Calculations on a TlPd₂O₄(121) slab (No. 88) with learned potential, on a structure that it relaxed and DFT didn't yield an adsorption energy of O by a learned potential, on a structure that it relaxed and DFT didn't of 2.44 eV, an adsorption energy of Cl by a learned potential, on a structure that it relaxed and DFT didn't of -0.69 eV and an adsorption energy of O less that of Cl by a learned potential, on a structure that it relaxed and DFT didn't of 3.13 eV.
Calculations on a Sc₂AsS(101̄4) slab (No. 166) (slab: large) with learned potential, on a structure that it relaxed and DFT didn't yield an adsorption energy of O by a learned potential, on a structure that it relaxed and DFT didn't of -0.65 eV.
Calculations on a Sc₂GeTe(101̄4) slab (No. 166) (slab: large) with learned potential, on a structure that it relaxed and DFT didn't yield an adsorption energy of O by a learned potential, on a structure that it relaxed and DFT didn't of -0.92 eV.
With learned potential, on a structure that it relaxed and DFT didn't, we obtain for a Ba₄InAs₃Te(110) slab (No. 65) an adsorption energy of O by a learned potential, on a structure that it relaxed and DFT didn't of -0.13 eV, an adsorption energy of S by a learned potential, on a structure that it relaxed and DFT didn't of -1.29 eV and an adsorption energy of O less that of S by a learned potential, on a structure that it relaxed and DFT didn't of 1.15 eV.
With learned potential, on a structure that it relaxed and DFT didn't, we obtain for the (10-116) surface of Pt3Ag (R-3m) an adsorption energy of O by a learned potential, on a structure that it relaxed and DFT didn't of 1.38 eV, an adsorption energy of CO by a learned potential, on a structure that it relaxed and DFT didn't of -1.72 eV and an adsorption energy of O less that of CO by a learned potential, on a structure that it relaxed and DFT didn't of 3.10 eV.
Calculations on a PtPbBi(101̄0) slab (No. 189) (slab: large) with learned potential, on a structure that it relaxed and DFT didn't yield an adsorption energy of O by a learned potential, on a structure that it relaxed and DFT didn't of 0.75 eV, an adsorption energy of OH by a learned potential, on a structure that it relaxed and DFT didn't of 0.14 eV and an adsorption energy of O less that of OH by a learned potential, on a structure that it relaxed and DFT didn't of 0.61 eV.
With learned potential, on a structure that it relaxed and DFT didn't, we obtain for a W₇N₈(010) slab (No. 65) (slab: large) an adsorption energy of O by a learned potential, on a structure that it relaxed and DFT didn't of 0.30 eV.